DFT results

cyclo[CH2CH2CH2CH2CH]* → cyclo[CH2CH2CH2CHCH]* + H* on Rh(211) by rev-vdW-DF2 (remark: this method missed its lab check) => activation energy (Ea) relative to the adsorbed reactant state 0.05 eV